- Cd2Sn2As3Sb (C2), neutral v(Sn), 32-atom host supercell: HISS computed largest Eg near the Fermi energy 0.540 eV, computed HOMO-LUMO gap 0.540 eV
- SnSi2Ge3 (Pm): HSE12s computed largest Eg near the Fermi energy 0.688 eV, computed HOMO-LUMO gap 0.688 eV
- SrLa2SnO6 (P2_1/c), Al(Sn), 1-in-4 replacement: BLYP computed largest Eg near the Fermi energy 2.021 eV, computed HOMO-LUMO gap 0.000 eV
- InGa5P4As2 (C222), S(As), 1-in-4 replacement: hybrid DFT (HSE06) computed largest Eg near the Fermi energy 1.544 eV, computed HOMO-LUMO gap 0.000 eV
- Si (P2_1/m): GFN1-xTB (tight binding) computed largest Eg near the Fermi energy 0.686 eV, computed HOMO-LUMO gap 0.686 eV; vs experimental value: Si (cubic, Fd-3m): band gap = 1.12 eV (298 K)
- MgSiO3 ilmenite, Ti(Si), 1-in-14 replacement: r2SCAN+D3(BJ) computed largest Eg near the Fermi energy 4.317 eV, computed HOMO-LUMO gap 4.317 eV; vs experimental value: undoped MgSiO3 (enstatite, Pbca): band gap = 8.8 eV (300 K, normal-incidence specular reflectance)
- Ga2SSe2 (Cm), neutral v(S), 30-atom host supercell: MS0 (remark: doubtful) computed largest Eg near the Fermi energy 0.288 eV
- stannite Cu2CdGeTe4, Pb(Cu), 1-in-8 replacement: DFT (LDA) computed largest Eg near the Fermi energy 0.342 eV, computed HOMO-LUMO gap 0.000 eV